Computed values

Formula & Space group & System & Functional & Remark & Result \\
\hline
wurtzite AlN with Zn on 2.08% of the cation sites and O on 2.08% of the anion sites & - & stress-free, one quasi-random Al47ZnN47O cell, lowest unconstrained path found for polarization reversal in 48 formula units & r²SCAN & not checked against measurements & ferroelectric switching barrier 88.2 meV per formula unit \\
In-Ga-Zn oxide (amorphous, 10:1:1 metal atomic ratio) & - & O atom (bonded to 3 In and 1 Zn at 1.89 to 2.23 Å), quenched sample no. 2, free of defects & LAK on r2SCAN geometries & such values missed their lab check; a learned potential made the glass & ¹⁷O NMR quadrupolar coupling parameter C_Q 0.95 MHz \\
Rh & Fm3̄m, no. 225 & isolated 1.33 nm thick (100) slab, 7-atomic-layer film with current flowing along [011] at 300 K & PBEsol on rescaled r2SCAN geometries & not checked against measurements & ballistic conductance per unit width for a Fermi level shift of -0.2 eV 32.6 G₀/nm; ballistic conductance per unit width for a Fermi level shift of -0.1 eV 31.4 G₀/nm; ballistic conductance per unit width for a Fermi level shift of +0.1 eV 31.2 G₀/nm; ballistic conductance per unit width for a Fermi level shift of +0.2 eV 32.0 G₀/nm \\
reaction of HF with In(OH)₂(H₂O)–NH₂ (model compound for InN) that cleaves the In–N linkage in aqueous solution & - & microsolvated by 3 extra waters, 1 mol/L etchant, metal binds the entering ligand first & r2SCAN-D4/SMD//B3LYP-D4 & this method missed its lab check; includes the metal's uptake of water; the metal may hold too few waters & ΔG of the reactant complex vs. separated reactants (25 °C) -39.8 kJ mol⁻¹; ΔG‡(TS1) vs. separated reactants (In–F formation, 25 °C) -16.5 kJ mol⁻¹; ΔG(INT) relative to isolated reactants (bond unbroken, new metal-bound group other than H₂O, T = 25 °C) -49.5 kJ mol⁻¹; ΔG(isolated reactants → transition state 2) for cleavage of the In–N bond at 25 °C 2.4 kJ mol⁻¹; Gibbs free energy of the product complex relative to the separated reactants at 25 °C -16.4 kJ mol⁻¹ \\
NH₂/NH-terminated amorphous Si₃N₄ (4.3 NH₂/nm², 4.3 NH/nm²) & - & RuO4 adsorbed on a full inhibitor layer of acetylacetone (enol) (bound by Hacac + NH2* → C5H7O2* + NH3; 3.4 per nm²), lateral cell area: 1.16 nm² & r2SCAN+rVV10 & one patch of a glass that a learned potential made; the slab has a lower form & shortest ruthenium–hydrogen distance, from the molecule to an inhibitor 3.03 Å; h(Ru) of the precursor above the uppermost heavy atom of the unperturbed layer 1.0 Å; net Bader charge of the adsorbed molecule -0.19 e \\
the second transition state in the aqueous oxidation of the Si-H bond of SiH-H on an edge of a ten-atom cage cut from silicon and capped with H, as on a (100) face (a cluster model of silicon) by H2O2 & - & 3 further explicit waters, etchant at 1 mol/L, multistep oxidation; at this point: H-O forms, Si-H breaks and O-O breaks & B3LYP-D4/C-PCM & - & interatomic distance r(Si-H) for the bond to the departing group 1.550 Å; imaginary frequency (absolute value) 544 cm-1 \\
Mo2N & I41/amd & randomly placed Mo vacancies, 6.2 per 100 lattice sites, or 9% of the Mo sites & PBEsol & the perfect host distorts too; even the perfect host changes shape in PBEsol, so it may not keep this structure & DOS at E_F 0.49 states/(eV atom) \\
GaAs & F4̄3m, no. 216 & negative Frank partial dislocation, Burgers vector 1/3⟨111⟩, line along ⟨110⟩, fault plane (111), core structure: 5/7 ring, with every atom fourfold, dipole array with cores 17 Å apart & r²SCAN & not checked against measurements; the cell has little or no gap, so it may not be converged & E_core (r_c = b, mean of As and Ga cores) 0.841 eV/Å; average line energy of the As- and Ga-terminated dislocation cores, sum of core, elastic strain and fault terms 1.097 eV/Å \\
gaseous Al(NMe3) & - & name: (trimethylamine)aluminium & PBE0-D3(BJ)//ωB97X-D3(BJ) & not checked against measurements & vertical ionization energy 4.79 eV; IE_ad 4.74 eV \\
gas-phase reaction SnHCl3 → SnCl3 + H & - & - & r2SCAN-D4//PBE0-D3(BJ) & - & bond dissociation energy at 298 K (as an enthalpy) 275.9 kJ mol⁻¹ \\
interstitial O in amorphous In-Ga oxide (In:Ga = 1:2) & - & at a site where it rests at charge 0 as a peroxide ion, with O bonded to Ga at 1.95 Å, In at 2.20 Å, and O bonded to Ga at 2.02 Å, In at 2.17 Å & HSE06 (relaxed in HSE06) & a learned potential made the glass; not checked against measurements, and a related check on crystals missed; the RPA puts such levels lower in energy; one site in one model & (0/2-) charge transition level below the CBM 1.06 eV \\
LiAl & Fd3̄m, no. 227 & Li interstitial (Liᵢ) & PBEsol + defect scattering theory & not checked against measurements; may not be converged with the cell's size; a host atom left its site as it relaxed; another form has nearly the same energy & dilute-limit defect resistivity per at.% 22.2 μΩ cm per at.% \\